formula; symmetry; method; result
thallium hafnium bromide; R-3; r²SCAN+rVV10; "conduction-band density-of-states effective mass 4.8 m_e; effective density of states in the conduction band at room temperature 2.7e+20 cm^-3; energy separation between the two lowest conduction bands 0.00 eV; effective hole mass 2.1 m_e; m_h* (DOS) 5.9 m_e; effective DOS N_v (T = 300 K) 3.6e+20 cm^-3"
Cs4SrPu3O12; Im-3m; r²SCAN shifted to the HSE06 gap; "α at 589 nm (direct transitions only) 13 per μm; ideal solar cell efficiency η (thickness L = 0.5 μm, direct absorption) 18.8 %"
Y2HfN3; I4/mmm; r2SCAN; "unscreened Drude ħω_p 5.38 eV; minimum principal-axis bare plasma energy ħω_p,min 5.19 eV; lowest-energy plasmon 2.02 eV; width of the transparency window above the plasmon 0.62 eV; LSPR quality factor −ε′/ε″ (λ = 633 nm) 0.78; solar absorptance of an opaque sample 43 %"
Y12Pd6Al; Im-3; r2SCAN; "Drude plasma frequency 1.43 eV; r.m.s. Fermi speed 1.62 ×10⁵ m/s; ρ_0 × λ 40.9 ×10⁻¹⁶ Ω m²"
Na2PaSb2Se6; C2/m; r²SCAN+rVV10; "magnitude of m_s(Pa) with SOC 0.89 μ_B; net spin magnetisation including spin-orbit coupling 0.93 μB per formula unit"
Cu2HfTe2Se; C2/m; r²SCAN shifted to the HSE06 gap; "long-wavelength refractive index 3.47; electronic dielectric constant 12.0; optical constant n at 589 nm 3.49; Δn(λ → ∞) 0.641; Δn at 589 nm 0.810; threshold energy for direct absorption of 1 per micrometer 0.82 eV"
calcium amidoborane; C2; HSE06; calculated bandgap energy 5.18 eV
SrMgAsF; P4/nmm; r2SCAN; hole effective mass m_h* in the (001) plane 0.47 m_e